{"compound": "PaOBr", "space_group": "P2/m", "method": "r2SCAN+rVV10", "hole density-of-states effective mass [m₀]": 13, "VB effective density of states at room temperature [per cm³]": 1.1e+21, "ΔE to next VB (same spin) [eV]": 0.00}
{"compound": "GeNbSe4", "space_group": "P21", "method": "r2SCAN+rVV10", "hole density-of-states effective mass [m₀]": 9.8, "VB effective density of states at room temperature [per cm³]": 7.7e+20, "ΔE(VB1–VB2) [eV]": 0.00}